Calculated properties

formula; symmetry; system; method; remark; result
C_O near the a-HfO2/a-InGaZnO4 interface; -; 0.9 Å deep in a-InGaZnO4, measured from interface 1; HSE06 hybrid DFT; "one site in one model; a metastable level; the glass itself may hold the carrier; includes a wider rearrangement of the stack; this method missed its lab check"; Et − Ev (+3/+2), a-InGaZnO4 2.55 eV
bare monoclinic HfO2(001); -; "surface Hf atom (bonded to 4 O, and to 2 Cl of the adsorbate; 0.8 Å below the adsorbate-free surface's top heavy atom) beside intact adsorbed ZrCl4, coverage 0.95 per nm²"; r²SCAN ΔSCF on r²SCAN+rVV10 geometries; "its lab check passed, but had no case like this; the surface is metastable, as it has a lower form; partly dissociated, with a bond stretched by over 18%; a bond of the surface opens; less sure for a transition metal in a compound"; "Hf 4f7/2 core-level shift with respect to the substrate line 0.29 eV; initial-state term of ΔEB(Hf 4f7/2) relative to the substrate line 0.21 eV; screening component of the substrate-referenced hafnium 4f7/2 binding-energy shift 0.08 eV"
amorphous indium gallium zinc oxide with an atomic ratio of In:Ga:Zn = 1:2:1; -; nearest metal to an H on metal at interstitial H (charge -1); LAK ΔSCF on r²SCAN geometries; "not checked against measurements; a learned potential made the glass; without the cell's charged background, about 0.2 eV higher per unit of positive charge; some sites include a lasting rearrangement of the glass; most sites probably have a lower form"; "In 3d XPS binding-energy shift from the element's average in the defect-free film (mean over 4 In-occupied sites) 0.04 eV; In 3d BE shift vs. the defect-free film's In mean (lowest of 4 In sites) -0.26 eV; In 3d core-level shift (CLS) from the mean In 3d BE of the defect-free film, maximum across the 4 sites that are In 0.40 eV"
SiO2 on (1-100)-oriented GaN; -; "Ga atom (bonded to 1 O at 1.79 Å and 3 N at 1.92 to 1.95 Å; 1.9 Å from the defect's centre; 0.8 Å into the GaN from the interface) at an N dangling bond (backed by three Ga) (charge 0; spin moment 1 μB; 1.0 Å into the GaN from the interface) in a stack"; HSE06 hybrid DFT; one small model of the interface; ground-state intrinsic atomic orbital (IAO) charge on the gallium atom 0.97 e
low quartz (SiO2); -; N substitutional on O complexed with a Hf substitutional on Si, charge +1, spin 1, about C1 symmetry, nucleus: Si with 3 O at 1.59 to 1.60 Å and 1 N at 1.81 Å, 1.81 Å from the atom with the most spin; HSE06 hybrid DFT; the isotropic part lacks core polarization; "²⁹Si isotropic hyperfine coupling constant 28.8 MHz; A_dip(²⁹Si) (A∥ = A_iso + 2A_dip) -0.88 MHz"
c-In2O3; -; interstitial N, charge state +3, free-carrier scattering neglected; HSE06 (partly with r²SCAN force constants) + T-matrix and Boltzmann transport; "the same calculation in r2SCAN missed its lab check on dopants that give free carriers; the defect's scattering is probably a little low; rough, as an atom is too loosely held to be harmonic"; "lattice thermal conductivity at 300 K for a defect concentration of 1 × 10¹⁷ cm⁻³ 12.8 W/(m K); lattice thermal conductivity at 300 K for a defect concentration of 1 × 10¹⁸ cm⁻³ 12.7 W/(m K); phononic thermal conductivity at 300 K with 1 × 10¹⁹ defects per cubic centimetre 12.2 W/(m K); lattice thermal conductivity (LTC) with 1 × 10^20 defects/cm^3 at T = 300 K 9.59 W/(m K)"
•O=Al2 center near the interface of a-Al2O3 with single-layer MoS2; -; 1.3 Å deep in a-Al2O3, measured from interface 1; r²SCAN+rVV10; "one site in one model; shallow levels aren't counted; the defect moves or rebonds away from this site; includes a wider rearrangement of the stack; its depth differs with its charge"; "stable charge state with the Fermi level at the VBM of monolayer MoS2 1 e; energetically most favourable defect charge with the Fermi level at the CB edge of a single MoS2 layer -1 e"
a-HfO2 on monolayer WS2; -; "Hf atom (bonded to 5 O at 1.90 to 2.12 Å; 2.2 Å from the defect's centre; 5.2 Å into the amorphous HfO2 from the interface) at an O vacancy (charge +2; 3.2 Å into the amorphous HfO2 from the interface) in a stack"; PBEsol ΔSCF on HSE06+D3(BJ) geometries; "atoms' shifts narrowly missed their lab check; one small model of the interface; the frozen core made Hf's shifts 21% too large in test molecules"; "Hf 4f chemical shift from the average binding energy in the bulk-like region of the amorphous HfO2 in the absence of the defect 0.61 eV; Hf 4f ΔBE (initial-state part, ref. mean BE inside a-HfO2 without the defect) 0.61 eV; core-hole relaxation contribution to the Hf 4f chemical shift vs. the defect-free a-HfO2 interior average 0.00 eV"
hexagonal La2O3; -; La vacancy complexed with a N substitutional on O, charge +4, at a 4-fold site of O, C1 symmetry, local vibrational mode: the 2nd highest of 6; r2SCAN meta-GGA; its lab check passed, but had no case like this; "ω_harm 1332 cm^-1; ν̃_harm (¹⁴N → ¹⁵N at the defect's N) 1301 cm^-1"
ZnTe (space group F-43m) doped with Al to 1.1×10²¹ cm⁻³ (6.25% substitution of Zn); -; periodically arranged neutral impurities, cell dimensions from r2SCAN+rVV10 for the undoped crystal, no spin-orbit interaction; r2SCAN meta-GGA; "not checked against measurements; the sampled k-points may miss some valleys"; electron Fermi energy (EF − Ec) with the donors replaced by host atoms and their electrons compensated by jellium 0.689 eV
initially unpassivated silicon (111), 2×2 adatom model with rest atoms, after adsorbing 10.4 iodine atoms per nm²; -; reaction I(g) → I(surface), cell area 1.53 nm²; rev-vdW-DF2//r²SCAN+rVV10; "r2SCAN+rVV10 missed its lab check on metals; a rebuilt layer, which a real surface needn't reach"; mean differential reaction energy over the range from zero to this coverage -2.30 eV
CuCl(110); -; ligand transfer Cl* + SiI(CH3)3 → I* + SiCl(CH3)3, which hands I to a top Cu atom (originally bonded to 3 Cl), cell area 1.60 nm²; r²SCAN+rVV10; "not checked against measurements; the whole slab distorted, so it may not be the real surface"; "binding energy of the reactant on the surface before reaction (negative if bound) -0.76 eV; E_rxn, isolated reactants to isolated products -0.41 eV; ΔE from separated reactants to adsorbed products, prior to desorption -0.75 eV; product desorption energy 0.33 eV; energy of reaction from isolated reactants to desorbed products, with the surface in its most stable structure found -0.69 eV"
bare (010)-oriented β-Ga2O3 surface; -; "surface Ga atom (bonded to 3 O, and to Cl of the adsorbate; level with the adsorbate-free surface's top heavy atom; one of 3 alike) beside reacted SiH2Cl2 (split into SiH2 (on O) and 2 × Cl (on Ga)), θ = 0.73 nm⁻²"; HSE06 ΔSCF on r²SCAN+rVV10 geometries; "its lab check passed, but had no case like this; the surface is metastable, as it has a lower form; its calibration, in a metal, may not carry over; other products may be lower"; EB(Ga 2p3/2) (adsorbate-free surface E_vac = 0, calibrated to one experimental line) 1123.88 eV
monoclinic ZrO2; -; Fe substitutional on Zr, charge state -1, 5 unpaired electrons, free-carrier scattering neglected, defect concentration 1 × 10²⁰ cm⁻³, directionally averaged; PBEsol (partly with r²SCAN force constants) + T-matrix and Boltzmann transport; "the same calculation in r2SCAN missed its lab check on dopants that give free carriers; the defect's scattering is probably a little low; leaves out scattering by the defect's spin or reorientation; the host's anharmonic force constants fit less well than usual"; "reduction in lattice thermal conductivity at 300 K 14 %; excess thermal resistivity at 300 K 15 m K/kW"
4H-SiC; P63mc; C self-interstitial complexed with a Ti substitutional on Si, 4H polytype, charge 0, on the Si site with 4 C at 1.88 to 1.89 Å and the C site with 4 Si at 1.89 Å, atom: C with 3 Si at 1.83 Å and 1 Ti at 2.06 Å, 2.1 Å from the defect; PBEsol ΔSCF on r²SCAN geometries; such values missed their lab check; "C 1s binding energy shift with respect to the corresponding site in the pristine bulk -0.97 eV; C 1s binding energy minus its site-averaged value in the defect-free lattice -1.00 eV"
Ge(100)-(2×1):H,SH with one of each on every dimer and all SH along the same edge of the row; -; "Cl atom (in Cl3Hf; bonded to Hf; Cl-Hf 2.30 Å) of the adsorbed product of the step S-H* + HfCl4 → S-HfCl3* + HCl, θ = 0.78 nm⁻²"; r²SCAN on r²SCAN+rVV10 geometries; the product may have lower forms; "ground-state partial charge on Cl from Bader analysis -0.57 e; Bader charge of Cl with the core hole (hole charge included) 0.12 e; extra electrons in the adsorbate's Bader volumes with the core hole relative to the ground state (overestimate of charge transfer) 0.27"